When Pd on Al's site in wurtzite AlN in P63mc (charge -2, spin 1/2, about Cs symmetry, nucleus: N with 3 Al at 1.82 Å and 1 Pd at 2.15 Å, 2.15 Å from the atom with the most spin) is calculated with DD-PBE0 on HSE06 geometries, the ¹⁴N isotropic hyperfine coupling constant is 13.5 MHz, the ¹⁴N anisotropic hyperfine constant b (A∥ = a + 2b) is 5.48 MHz, the quadrupolar coupling constant C_Q for nitrogen-14 is 1.44 MHz and the net unpaired spin inside the atomic Voronoi polyhedron is 0.103 electrons.